Simulation summary

Mg₂Y₄MnCrB₂ [I4/mmm, No. 139]
functional: SCAN+rVV10
remark: doubtful: it includes the strain energy of another functional's geometry
mixing enthalpy with respect to P4/mmm MgY₂CrB and P4/mmm MgY₂MnB: -9.472 meV per atom